Computed values

Within r²SCAN, MgNi2Al [P4/mmm, #123] is found to have a unit cell dimension a of 2.864 Å, a lattice parameter c of 6.211 Å, a mass per unit volume of 5.498 g/cm³ and an average nearest-neighbor distance ⟨dNN⟩ of 2.504 Å.
ordered Ga2SiTe0.5Se0.5 [I-4, #82] (at 4 GPa) was studied in HSE12, where its computed band-gap energy equals 1.60 eV.